Calculated properties

formula, space group, case, theory, result, lab value
B1 zinc(II) oxide, -, NaCl-type starting structure, PBE, structural energy difference relative to the P42/mmc form -164.5 meV/atom, -
InS (indium monosulfide), C2/m, using the InSe cell parameters, LDA, calculated band gap E_g 0.94 eV, "unstrained InS (orthorhombic, Pnnm): band gap = 2.07 eV (4.2 K)"
MoWTe4, -, sheet, LDA, ionization potential 5.06 eV, -
Ga₅AlAs₆, R3, -, PBEsol, ΔH_f -0.33 eV/atom, -
Fe₂CoPd, Pmmm, -, PBEsol, maximum first-shell bond length around cobalt 2.946 Å, -
HfZrMo₂O₈, C222, -, SCAN, magnetic moment 0.33 μB/atom, -
CaCu₂O₂, I4₁/amd, under uniaxial strain of -1.6% in the [110] direction, PBE, calculated E_g (direct) 1.440 eV, -
K₂TaVO₆, P4/mmm, -, PBE, minimum optical phonon frequency ω_min at the Γ point (imaginary modes negative) -563.8 cm^-1, -
Ru₂Co₅Ni, P4/mmm, -, LDA, magnetic moment 0.65 μB/atom, -
MgHgS₂, R3m, -, HSE06@PBE, calculated E_g (direct) 1.777 eV, -
PbSiP2, P3m1, +1.6% biaxial strain in the (0001) plane, HSEsol, calculated band gap E_g 0.84 eV, -
Cd₂SnSiO₆, R3, using the Mg₂SnSiO₆ cell parameters, r²SCAN, average electron effective mass 0.31 m_e, -